Calculated properties

baddeleyite (zirconium(IV) oxide), Mg_Zr-H_i pair, charge 0, spin 1/2, about C1 symmetry, nucleus: Zr with 7 O at 2.08 to 2.19 Å, 2.08 Å from the atom with the most spin by PBEsol on HSE06 geometries (remark: this charge is never the stable one; the isotropic part is numerically unsure by about 3 MHz; the isotropic part lacks core polarization) => isotropic hyperfine parameter a for zirconium-91 10.6 MHz